First-principles data

Calculations on thermally activated (plasma-free) ALD of NbSi2 on NbSi2(10-12) with Si termination, exposures in the order NbBr5, SiHCl3, H2 (doses: 10 Pa for 2 s then 100 Pa for 10 s then 100 Pa for 10 s, with 5 s purges) with a mean-field microkinetic model on RPBE//rev-vdW-DF2 (worse than guessing on published processes) (remark: this model missed its lab check; some by-products' volatility is assumed; saturation is unsure, as dense layers rebuild the surface; etching; that may be false, as this functional puts deposition too far uphill; the amount may depend on the film's assumed reach) yield a net Nb deposition per ALD cycle at 200 °C of -4.1 atoms/nm², a net Si deposition per ALD cycle at 200 °C of -8.3 atoms/nm², a net Nb deposition per ALD cycle at 300 °C of -5.0 atoms/nm², a net Si deposition per ALD cycle at 300 °C of -10 atoms/nm², a net Nb deposition per ALD cycle at 400 °C of -5.0 atoms/nm² and a net Si deposition per ALD cycle at 400 °C of -10 atoms/nm².